Computed values

Compound & Space group & System & Functional & Result \\
\hline
CoIr₂Cu₃Al₃ & Fmm2, #42 & - & r2SCAN meta-GGA & DOS near E_F (about ±0.4 eV) 0.417 states/eV per atom; mixing enthalpy with respect to I4mm CoCuAl and I4mm IrCuAl 2.793 meV atom⁻¹ \\
Sr₆NbO₈ & I4/mmm, #139 & N-on-O substitution (6-fold site), 1 in 16 & DFT (PBEsol) & DOS near E_F (about ±0.4 eV) 0.365 states/eV per atom \\
TaCrB₂ & Pm, #6 & - & TASK & DOS near E_F (about ±0.4 eV) 0.458 states/eV per atom \\
Y4Ni2InSn4 & P-1 & neutral Sn vacancy (3-fold site), 33-atom cell & r2SCAN+rVV10 & DOS near E_F (about ±0.4 eV) 0.478 states/eV per atom \\
Rb₂PdF₅ & P4/mmm, #123 & - & r2SCAN meta-GGA & DOS near E_F (about ±0.4 eV) 0.071 states/eV per atom \\
orthorhombic CuGeO₃ & - & - & rev-vdW-DF2 & DOS near E_F (about ±0.4 eV) 0.217 states/eV per atom; electron spin polarization in an energy window around E_F -39.20 %; largest local magnetic moment (spin contribution) 0.582 μB \\
Sr₂Au₄AgSn₃ & P-4m2, #115 & - & r2SCAN+SOC & DOS near E_F (about ±0.4 eV) 0.360 states/eV per atom \\
TiNbC & R3m, #160 & neutral native Ti interstitial, 24-atom cell & vdW-DF-C09 & DOS near E_F (about ±0.4 eV) 0.629 states/eV per atom \\